Formula, Space group, Case, Theory, Remark, log10 of the nitrogen solubility (atoms per host atom) at 100 °C, log10 of the nitrogen solubility (atoms per host atom) at 400 °C, log10 of the nitrogen solubility (atoms per host atom) at 800 °C
tetragonal TiAl (titanium monoaluminide), "P4/mmm, no. 123", "interstitial nitrogen, p(N₂) = 1 bar, compound formation neglected", r²SCAN, "not checked against measurements; run without spin, though r2SCAN would give the crystal moments; beyond the dilute limit, so only a formal value", 26.2, 12.4, 6.1